orthorhombic Y3Rh2ZnAu2 (Ama2, #40) was studied in DFT-PBEsol, where its E_f equals -0.75 eV atom⁻¹.
Within WC, monoclinic NbB3 (C2/c, #15) (remark: doubtful: it includes the strain energy of another functional's geometry) is found to have an E_f of -0.53 eV atom⁻¹.
tetragonal HfAg (P4/nmm, #129) was studied in DFT-HSE06 (remark: doubtful: it includes the strain energy of another functional's geometry), where its E_f equals -0.10 eV atom⁻¹.
Ga4AlAs4Sb (R3m) was studied in DFT-HSE06, where its E_f equals -0.43 eV atom⁻¹.
monoclinic KSnH (P2_1/m, #11) was studied in r2SCAN+SOC (remark: doubtful: it includes the strain energy of another functional's geometry), where its E_f equals -0.27 eV atom⁻¹.
cubic CoPt3 (Pm-3m, #221) was studied in optB88-vdW (remark: doubtful: it includes the strain energy of another functional's geometry), where its E_f equals -0.05 eV atom⁻¹.
Within PET-OMat-S (machine-learned potential), Hf2TaCo4Ge2Si2 (Imm2) is found to have an E_f of -0.66 eV atom⁻¹.
tetragonal potassium uranate (K2UO4) (I4/mmm, #139) was studied in DFT-HSE06, where its E_f equals -2.79 eV atom⁻¹. Experimentally, K2UO4 (I4/mmm) has a formation enthalpy of -1921.3 kJ/mol (298 K).
orthorhombic Na5LiBi2O8 (Cmmm, #65) was studied in DFT-r2SCAN, where its E_f equals -1.53 eV atom⁻¹.
Within DFT-r2SCAN, hexagonal ZrAgAl (P6_3/mmc, #194) is found to have an E_f of -0.29 eV atom⁻¹.
Within DFT-r2SCAN, tetragonal CoCuSn4 (P4/mmm, #123) is found to have an E_f of 0.06 eV atom⁻¹.
Within DFT-PBEsol, triclinic Ba4Sn3SiGe4 (P1, #1) is found to have an E_f of -0.54 eV atom⁻¹.
monoclinic Sn2Si4GeC (Pm, #6) was studied in DFT-HSE06 (remark: doubtful: it includes the strain energy of another functional's geometry), where its E_f equals 0.35 eV atom⁻¹.
Within DFT (LDA), orthorhombic NiAuSn2 (Pmmn, #59) (remark: doubtful: it includes the strain energy of another functional's geometry) is found to have an E_f of -0.21 eV atom⁻¹.
Within DFT (LDA), Mo3CP (Cmcm) (remark: doubtful: it includes the strain energy of another functional's geometry) is found to have an E_f of -0.28 eV atom⁻¹.
Within r2SCAN+SOC, hexagonal Mg2Ga (P-62m, #189) (remark: doubtful: it includes the strain energy of another functional's geometry) is found to have an E_f of -0.15 eV atom⁻¹. In experiments on Mg2Ga (P-62c), the formation enthalpy is -35.1 kJ/mol (referred to solid Mg and solid Ga).
Within DFT-r2SCAN, rhombohedral Pt4Bi3SbAs4 (R3, #146) is found to have an E_f of -0.42 eV atom⁻¹.
orthorhombic MgPd2As (Cmcm, #63) was studied in DFT-r2SCAN, where its E_f equals -0.55 eV atom⁻¹.
rhombohedral Pb4SnS5 (R-3m, #166) was studied in PET-OMat-S (machine-learned potential), where its E_f equals -0.53 eV atom⁻¹.
cubic Rb2AgRhCl6 (Fm-3m, #225) was studied in MS-B86bl (remark: doubtful: it includes the strain energy of another functional's geometry), where its E_f equals -1.08 eV atom⁻¹.
Within DFT-PBEsol, rhombohedral Sc6TaO12 (R-3, #148) is found to have an E_f of -3.37 eV atom⁻¹.
monoclinic AlInGa6Te6S2 (Cm, #8) was studied in optPBE-vdW (remark: doubtful: it includes the strain energy of another functional's geometry), where its E_f equals -0.45 eV atom⁻¹.
Within r2SCAN+rVV10, orthorhombic Hf6CoPd2 (Amm2, #38) (remark: doubtful: it includes the strain energy of another functional's geometry) is found to have an E_f of -0.33 eV atom⁻¹.
Within DFT (LDA), HgAlGaTe2Se2 (P1) is found to have an E_f of -0.44 eV atom⁻¹.
Within DFT-HSE06, Mg2Nb2O7 (C2/m) is found to have an E_f of -2.80 eV atom⁻¹.
monoclinic Ba2Mg6In (C2/m, #12) was studied in PET-OMat-S (machine-learned potential), where its E_f equals -0.11 eV atom⁻¹.
monoclinic Ba2SrCaTe4 (P2/m, #10) was studied in vdW-DF2 (remark: doubtful: it includes the strain energy of another functional's geometry), where its E_f equals -1.93 eV atom⁻¹.
A sheet of monoclinic Cu2HfSe3 (P2_1/m, #11) (1-layer) was studied in vdW-DF-C09 (remark: doubtful: it includes the strain energy of another functional's geometry), where its E_f equals -0.57 eV atom⁻¹.
Within SevenNet-l3i5+D3(BJ) (machine-learned potential), orthorhombic Cs2AgAuCl5F (Fmm2, #42) is found to have an E_f of -1.29 eV atom⁻¹.
Within DFT (LDA), TiCoNiZn (F-43m) (remark: doubtful: it includes the strain energy of another functional's geometry) is found to have an E_f of -0.41 eV atom⁻¹.
Within DFT-HSE06, orthorhombic HfTi2Cu3Ga3 (Amm2, #38) is found to have an E_f of -0.32 eV atom⁻¹.
Within DFT-HSE06, orthorhombic CaPd2Sn (Pmmn, #59) (remark: doubtful: it includes the strain energy of another functional's geometry) is found to have an E_f of -0.88 eV atom⁻¹.